First-principles data

| Compound | Symmetry | Method | Result |
|---|---|---|---|
| Y₃Ni₂Sn₃ | Cmcm, orthorhombic | r²SCAN | electric field gradient (EFG) Vzz at nickel nuclei 2.14 ×10²¹ V/m²; quadrupole asymmetry parameter for nickel 0.93; unsigned quadrupole coupling constant (QCC) of Ni 8.39 MHz; highest zero-field quadrupole resonance frequency of the Ni nuclei 4.77 MHz |
| defect pyrochlore CsFe₂F₆ | Pnma, orthorhombic | r2SCAN+U | Bader partial charge averaged over Cs sites 0.95 e; Bader partial charge averaged over Fe sites 1.88 e; Bader partial charge averaged over F sites -0.78 e |
| Zr₂RhPt₃Si₄ | P4̄m2, tetragonal | r²SCAN | average Bader volume per Zr atom 14.1 Å3; average Bader volume per Rh atom 16.5 Å3; average Bader volume per Pt atom 23.4 Å3; average Bader volume per Si atom 11.0 Å3 |
| Zr₃TaS₈ | R3̄m, rhombohedral | r2SCAN+rVV10 | Im ε_inter at ħω = 3 eV 6.8; Im ε_inter at ħω = 5 eV 5.7 |
| Ca2Rh2Al3 | C2/m | r²SCAN | Bader partial charge averaged over Ca sites 1.35 e; Bader partial charge averaged over Rh sites -3.07 e; Bader partial charge averaged over Al sites 1.15 e |
| Ti₃Si | Cmcm, orthorhombic | r²SCAN | antiferromagnetic transition temperature 146 K; molecular-field ordering temperature 185 K; paramagnetic Curie temperature θp -99 K; width of the magnon spectrum 188 meV; max. magnon speed 68 km s⁻¹; lowest magnon propagation speed 44 km s⁻¹ |
| Sc₂IrPtIn₄ | Amm2, orthorhombic | r²SCAN | computed band-gap energy 0.0 eV |
| NbCr₂P | Cmcm, orthorhombic | r²SCAN | ΔEf -0.4 eV/atom |